DFT results

We ran r²SCAN on a neutral Ga vacancy in CaGaI3 (C2/m) (30-atom cell) and found that its mean outward shift of the defect site's first shell of neighbours is 0.040 Å and its largest shift of a host atom is 0.208 Å.
When neutral V_Pd (next to 3 Tl and 6 Y) in YPdTl (#157) (periodic cell with 27 atoms) is calculated with r²SCAN, the mean outward shift of the defect site's first shell of neighbours is -0.001 Å and the largest shift of a host atom is 0.162 Å.
We ran r²SCAN on neutral Al_Mg in MgGaAlO4 (#12) (periodic cell with 42 atoms) and found that its mean outward shift of the defect site's first shell of neighbours is -0.053 Å and its largest shift of a host atom is 0.139 Å.
When a neutral K vacancy (site 2 of 2) in K2InBiCl6 (R3) (30-atom cell) is calculated with r²SCAN, the mean outward shift of the defect site's first shell of neighbours is 0.212 Å and the largest shift of a host atom is 0.474 Å.
When a neutral Y-on-Mo antisite in Y3MoC3 (Cmcm) (28-atom cell) is calculated with r²SCAN, the mean outward shift of the defect site's first shell of neighbours is 0.299 Å and the largest shift of a host atom is 0.367 Å.
We ran r²SCAN on neutral V_Mn in TiMn2 (#227) (periodic cell with 24 atoms) (remark: doubtful) and found that its mean outward shift of the defect site's first shell of neighbours is -0.057 Å and its largest shift of a host atom is 0.083 Å.
We ran r²SCAN on neutral V_Mg (site 3 of 3) in Mg3PdCu (#63) (periodic cell with 30 atoms) and found that its mean outward shift of the defect site's first shell of neighbours is -0.237 Å and its largest shift of a host atom is 0.287 Å.
When a neutral Ir vacancy (next to 8 Hf, 4 Ir and 2 Rh) in Hf6Ir5Rh (P-1) (24-atom cell) is calculated with r²SCAN, the mean outward shift of the defect site's first shell of neighbours is -0.004 Å and the largest shift of a host atom is 0.142 Å.
We ran r²SCAN on a neutral Ga vacancy (site 1 of 3) in Co6Ga5Ge (Cmmm) (36-atom cell) (remark: doubtful) and found that its mean outward shift of the defect site's first shell of neighbours is 0.017 Å and its largest shift of a host atom is 0.113 Å.
We ran r²SCAN on a neutral O vacancy (5-fold site) in Ba2CuWO6 (I4/mmm) (30-atom cell) and found that its mean outward shift of the defect site's first shell of neighbours is 0.170 Å and its largest shift of a host atom is 0.291 Å.
We ran GGA-PBEsol on neutral V_Sn in La5Sn2O12 (#12) (periodic cell with 38 atoms) and found that its mean outward shift of the defect site's first shell of neighbours is 0.571 Å and its largest shift of a host atom is 2.173 Å.
When neutral V_Zr in La3ZrO (#221) (periodic cell with 40 atoms) is calculated with r²SCAN, the mean outward shift of the defect site's first shell of neighbours is 0.033 Å and the largest shift of a host atom is 0.036 Å.
We ran r²SCAN on neutral Ni_Pd in ScPdNiGa (#216) (periodic cell with 32 atoms) and found that its mean outward shift of the defect site's first shell of neighbours is -0.065 Å and its largest shift of a host atom is 0.078 Å.
When neutral Cu_La (20-fold site) in La3Ir7Cu2 (#12) (periodic cell with 36 atoms) is calculated with r²SCAN, the mean outward shift of the defect site's first shell of neighbours is -0.032 Å and the largest shift of a host atom is 0.238 Å.
When neutral V_Sn in In10Sn4Bi (#87) (periodic cell with 30 atoms) is calculated with GGA-PBEsol, the mean outward shift of the defect site's first shell of neighbours is -0.356 Å and the largest shift of a host atom is 0.436 Å.
We ran r²SCAN on neutral Ag_As in Ag3AsSe4 (#215) (periodic cell with 32 atoms) and found that its mean outward shift of the defect site's first shell of neighbours is 0.180 Å and its largest shift of a host atom is 0.180 Å.
When neutral C_Ge (1-fold site) in ordered Ge0.75Si0.25C (#6) (periodic cell with 32 atoms) is calculated with r²SCAN, the mean outward shift of the defect site's first shell of neighbours is -0.154 Å and the largest shift of a host atom is 0.712 Å.
We ran GGA-PBEsol on a neutral Os vacancy in HfOsAs (P31m) (27-atom cell) and found that its mean outward shift of the defect site's first shell of neighbours is -0.016 Å and its largest shift of a host atom is 0.250 Å.
When neutral S_Se (next to 4 Zn) in HgZn5S4Se2 (#1) (periodic cell with 24 atoms) is calculated with r²SCAN, the mean outward shift of the defect site's first shell of neighbours is -0.078 Å and the largest shift of a host atom is 0.086 Å.
We ran r²SCAN on neutral Co_Hf in HfCo2 (#227) (periodic cell with 24 atoms) and found that its mean outward shift of the defect site's first shell of neighbours is -0.054 Å and its largest shift of a host atom is 0.214 Å.
We ran r²SCAN on neutral V_O (next to 2 Hf and 1 Ti) in HfTi2SiO8 (#10) (periodic cell with 48 atoms) and found that its mean outward shift of the defect site's first shell of neighbours is 0.076 Å and its largest shift of a host atom is 0.162 Å.
When neutral Va_V in VIrRh2 (#123) (periodic cell with 32 atoms) is calculated with r²SCAN, the mean outward shift of the defect site's first shell of neighbours is 0.009 Å and the largest shift of a host atom is 0.037 Å.
We ran r²SCAN on a neutral Fe-on-Sc antisite in ScFe2SnO6 (R3) (40-atom cell) and found that its mean outward shift of the defect site's first shell of neighbours is -0.023 Å and its largest shift of a host atom is 0.115 Å.
When neutral V_Rh in HfRh2Zn (#123) (periodic cell with 32 atoms) is calculated with r²SCAN, the mean outward shift of the defect site's first shell of neighbours is -0.018 Å and the largest shift of a host atom is 0.056 Å.
We ran GGA-PBEsol on neutral V_Hf (site 2 of 3) in Hf2TiN2O3 (#38) (periodic cell with 48 atoms) and found that its mean outward shift of the defect site's first shell of neighbours is 0.064 Å and its largest shift of a host atom is 0.271 Å.
We ran GGA-PBEsol on neutral V_N in U2N2S (#164) (periodic cell with 30 atoms) and found that its mean outward shift of the defect site's first shell of neighbours is 0.084 Å and its largest shift of a host atom is 0.174 Å.
We ran r²SCAN on neutral As_Co in Sc5Co2As (#69) (periodic cell with 32 atoms) and found that its mean outward shift of the defect site's first shell of neighbours is 0.090 Å and its largest shift of a host atom is 0.321 Å.
When neutral V_Fe (site 1 of 4) in Fe15Ni (#221) (periodic cell with 32 atoms) is calculated with r²SCAN, the mean outward shift of the defect site's first shell of neighbours is -0.126 Å and the largest shift of a host atom is 0.126 Å.
We ran GGA-PBEsol on neutral V_Sn in ZnSnSiO5 (#38) (periodic cell with 48 atoms) and found that its mean outward shift of the defect site's first shell of neighbours is 0.123 Å and its largest shift of a host atom is 0.427 Å.
We ran r²SCAN on neutral Sc_Sn (site 1 of 3) in ScRu3Sn2 (#164) (periodic cell with 36 atoms) and found that its mean outward shift of the defect site's first shell of neighbours is -0.005 Å and its largest shift of a host atom is 0.029 Å.
When neutral V_Mn (12-fold site) in LaMn12 (#139) (periodic cell with 26 atoms) is calculated with GGA-PBEsol (remark: doubtful), the mean outward shift of the defect site's first shell of neighbours is -0.017 Å and the largest shift of a host atom is 0.187 Å.
We ran r²SCAN on neutral V_In (site 1 of 2) in CdIn2GeO6 (#146) (periodic cell with 40 atoms) and found that its mean outward shift of the defect site's first shell of neighbours is 0.175 Å and its largest shift of a host atom is 0.487 Å.